DFT results

With r2SCAN, we obtain for tetragonal Ni$_3$ZnGaAl (space group P4mm) an adsorption energy of H by r2SCAN of -0.60 eV, an adsorption energy of CH3 by r2SCAN of 0.72 eV and an adsorption energy of H less that of CH3 by r2SCAN of -1.32 eV.
Calculations on orthorhombic MgTi$_2$N$_3$(130) surface (space group Immm) (slab: large) with r2SCAN yield an adsorption energy of H by r2SCAN of 0.27 eV.